DFT results

| Crystal | Space group | Case | Method | Remark | Isotropic ¹¹⁹Sn hyperfine coupling constant A_iso [MHz] | A_dip(¹¹⁹Sn) (A∥ = A_iso + 2A_dip) [MHz] |
|---|---|---|---|---|---|---|
| rutile SnO2 | P42/mnm | In on Sn's site next to Nb on Sn's site, charge +1, spin 1/2, about Cs symmetry, nucleus: Sn with 6 O at 2.05 to 2.11 Å, 4.9 Å from the atom with the most spin, mean of 2 alike | DD-PBE0 on HSE06 geometries | the isotropic part lacks core polarization | 12.7 | -0.64 |